Task: estimate the r2SCAN+rVV10 result for wurtzite AlN with Sc on 33.3% of the cation sites ((0001) film at -3% biaxial strain, one quasi-random Al32Sc16N48 cell, uniform polarization reversal through the layered hexagonal structure).
Answer: ferroelectric polarization Ps along c, half of the total reversal 2P_s 129.2 μC/cm2, average displacement of the anions with respect to the cations 1.241 Å and effective anion charge averaged over the switching path -2.91 e

Q: What does r2SCAN+rVV10 give for polar orthorhombic (Pca21) ZrO2 with N on 6.25% of the anion sites and compensating vacancies on 3.12% of the O sites (stress-free, Zr32O58N4 cell) (remark: the polar phase is strongly distorted; a more distorted form of the stress-free polar phase is lower)?
A: The Born effective charge Z* of Zr (average) is 5.32 e, the Born effective charge Z* of N (average) is -3.28 e and the Born effective charge Z* of O (average) is -2.71 e.

Q: What does HISS give for an In vacancy in zinc-blende InP (net spin 1 μB at charge 0 and 2 μB at charge -1, in a metastable form at charge 0) (remark: the same atoms are lower as another defect; may be a broken-symmetry spin state; the spin is unsure; such values missed their lab check)?
A: The vertical transition energy for radiative electron capture, initial charge state 0 is 0.59 eV, the vertical excitation energy from the defect level to the CBM, initial charge state -1 is 1.50 eV, the vertical photoluminescence energy for hole capture at charge -1 is 0.23 eV and the E_opt (vertical), hole photoionization to the valence band from charge 0 is 1.14 eV.

Q: What does rev-vdW-DF2 give for acac* + CH3OH* → Hacac* + CH3O* on Ru(0001) (Hacac: acetylacetone (enol), acac: acetylacetonate)?
A: The oxygen-hydrogen distance in the activated complex (bond being broken) is 1.18 Å, the length of the forming O-H bond in the transition state is 1.23 Å, the abs(ν_imag) at the TS, rigid slab is 448 cm^-1, the net QTAIM charge on the adsorbate in the transition state is -1.04 e and the ΔZPE‡ (forward) is -0.12 eV.

Task: estimate the r2SCAN+rVV10 result for Hf-doped BaTiO3 perovskite (6 Hf replacing Ti per 8 f.u.) (one quasi-random cell, stress-free, space group P4mm) (remark: not checked against measurements).
Answer: largest O displacement magnitude u_max from ideal positions 0.10 Å

Q: What does optB88-vdW on rev-vdW-DF2 geometries give for an ordered monolayer of the phosphonic acid C11H25O3P (R-PO(OH)2 → RPO3H* + ½ H2, R = undecyl) on clean Cu(100) (remark: not checked against measurements; a small difference, which magnifies errors)?
A: The incremental reaction energy per added molecule (3.94 → 4.51 nm⁻², negative if exothermic) is -4.1 eV.

Q: What does r2SCAN with semicore states give for an In atom (bonded to 5 O at 2.01 to 2.45 Å) in amorphous In-Ga-Zn oxide (In:Ga:Zn = 2:1:1) (defect-free, quenched sample 3) (remark: such values missed their lab check, which had only other elements; a learned potential made the glass)?
A: The ¹¹⁵In nuclear quadrupole coupling constant (C_Q) is -432 MHz.

Q: What does r2SCAN+rVV10//rev-vdW-DF2 give for the reaction Rh(EtCp)(cod)(g) + 81/2 H2O2(g) → Rh(s) + 15 CO2(g) + 51 H2O(g) (cod: 1,5-cyclooctadiene) (remark: this method missed its lab check, putting depositions too far uphill)?
A: The ΔE_elec of reaction is -129.01 eV, the free energy of reaction, ΔGr, at 200 °C and a partial pressure of 1 bar for each gas is -145.99 eV, the free energy of reaction, ΔGr, at 300 °C and a partial pressure of 1 bar for each gas is -149.34 eV and the free energy of reaction, ΔGr, at 400 °C and a partial pressure of 1 bar for each gas is -152.59 eV.